DFT results

crystal & space group & functional & result \\
\hline
CsCa(CO3)2 & C2/c & DFT (r2SCAN) & Ca quadrupolar coupling magnitude 1.40 MHz; frequency of the uppermost Ca NQR line 0.274 MHz; V$_{zz}$(C) 2.92 ×10²¹ V/m²; quadrupole asymmetry parameter for carbon 0.11 \\
Al1 Cs1 Se4 Th1 & P2$_1$/m & r²SCAN+rVV10 & Al quadrupolar coupling magnitude 3.86 MHz; frequency of the uppermost Al NQR line 1.07 MHz; V$_{zz}$(Th) 30.0 ×10²¹ V/m²; quadrupole asymmetry parameter for thorium 0.93; Th quadrupolar coupling magnitude 2255 MHz; frequency of the uppermost Th NQR line 603 MHz \\